DFT results

r2SCAN+rVV10 gives Fe5Co3 in R32 a formation energy of -0.04 eV per atom. MACE-MPA-0 (machine-learned potential) predicts that MoRu2Ni in P4/mmm has a formation energy of 0.00 eV per atom. HSE06 predicts that KSbTe2 in R-3m has a formation energy of -0.57 eV per atom. PET-OMat-S (machine-learned potential) predicts that TiBC in P63/mmc has a formation energy of -0.53 eV per atom. LDA gives GaAl3As2BiSb in Cm a formation energy of -0.23 eV per atom. HSE06+D3(BJ) gives WTa2S5Te in Cm a formation energy of -1.04 eV per atom. HSE06 predicts that HfPt2Zn in P4/mmm has a formation energy of -0.87 eV per atom. SOGGA11 gives In4Al3Sb7 in R3m a formation energy of -0.04 eV per atom. OFR2 predicts that W4MoAl in P4/mmm has a formation energy of 0.10 eV per atom. RPA@r2SCAN predicts that Ag2InGaO4 in P-3m1 has a formation energy of -1.29 eV per atom. r2SCAN+SOC gives LuCuSn in P63mc a formation energy of -0.61 eV per atom. optB88-vdW gives La3YPSbBi2 in Pm (remark: doubtful: it includes the strain energy of another functional's geometry) a formation energy of -1.24 eV per atom. SCAN gives Cd6Hg2Se5Te3 in P3m1 (remark: doubtful: it includes the strain energy of another functional's geometry) a formation energy of -0.49 eV per atom. LAK gives HfZr4Cu in P4/mmm (remark: doubtful: it includes the strain energy of another functional's geometry) a formation energy of 0.02 eV per atom. LDA gives CsRbMgSe2 in I-4m2 a formation energy of -0.98 eV per atom. SG4 gives L12 Pt3In in Pm-3m a formation energy of -0.38 eV per atom. Experiment gives LaCu2Ni3 (P6/mmm) a formation enthalpy of -128.3 kJ/mol (298 K). LDA predicts that LaCu2Ni3 in P6/mmm has a formation energy of -0.21 eV per atom. OFR2 predicts that TaNi2Si2 in I4/mmm has a formation energy of -0.49 eV per atom. PBEsol+D3(BJ) gives In3TeS2 in C2/m a formation energy of -0.49 eV per atom. SevenNet-0 (machine-learned potential) predicts that TaZr2 in P6/mmm has a formation energy of 0.21 eV per atom. PBEsol gives Ge5Si3 in R3m a formation energy of 0.02 eV per atom. rVV10 gives O1-NiO2 in P-3m1 (remark: doubtful: it relaxed to a cell whose proportions differ from the given one's by over 8%) a formation energy of -0.87 eV per atom. r2SCAN gives CaB2SiO6 in R-3 a formation energy of -2.90 eV per atom. r2SCAN gives BaZn2GaSn in I4mm a formation energy of -0.43 eV per atom. AM05 predicts that Co3IrPt8 in C2/m (remark: doubtful: it includes the strain energy of another functional's geometry) has a formation energy of -0.02 eV per atom. r2SCAN gives La6ZnGaIn4 in I4/mmm a formation energy of -0.59 eV per atom. optB88-vdW gives MoNi in Pmma a formation energy of -0.04 eV per atom. RPA@r2SCAN predicts that MgNi2O3 in C2/m (remark: doubtful: it includes the strain energy of another functional's geometry) has a formation energy of -1.76 eV per atom. r2SCAN predicts that Rh2Ni2MgIn3 in Fmmm has a formation energy of -0.34 eV per atom. HSE06 predicts that SrAu2Zn in R-3m has a formation energy of -0.55 eV per atom. r2SCAN predicts that MnCuFe2Pt2Ni6 in I4mm has a formation energy of -0.10 eV per atom. PET-OMat-S (machine-learned potential) predicts that YRu2GeSi in I4mm has a formation energy of -0.77 eV per atom.